Computed values

| compound | symmetry | functional | theoretical E<sub>gap</sub> [eV] |
|---|---|---|---|
| LaV2O6(IO3) | Pbcm | HSE | 3.95 |
| orthorhombic Cs<sub>2</sub>MnSiS<sub>4</sub> | Fddd, orthorhombic | HSE | 3.73 |